Calculated properties

- Ba1 Cu1 O7 P2 (space group P-1, no. 2): r2SCAN energy above the ground-state hull 0.0 meV/atom, cohesive energy (E_coh) 5.41 eV atom⁻¹, ρ 4.36 g/cm³
- Ca1 Cr1 O12 P3 Ti1 (space group R3c, no. 161): r2SCAN+U and HSE06 low-frequency dielectric constant 10.2
- Cr1 Mg1 O8 P2 Sr1 (space group P-1, no. 2): r2SCAN+U and HSE06 low-frequency dielectric constant 9.4
- ordered LaCuGe0.5Si0.5 (space group P-6m2, no. 187): r2SCAN electron-phonon resistivity at 300 K 56.0 μΩ cm